## cubic AlRuCrHf [F-43m, #216], +0.8% isotropic strain within the (111) plane
hybrid DFT (HSE06) results
theoretical band-gap energy: 0.5 eV

## hexagonal Al3ReZr3Si2 [P-62m, #189]
DFT (r2SCAN) results
E_form: -0.6 eV/atom

## dolomite-type Mg0.5Cd0.5CO3
B3PW91 results
theoretical band-gap energy: 5.9 eV

## cubic CuIr4Ti [F-43m, #216]
DFT (PBEsol) results
bulk modulus K: 261 GPa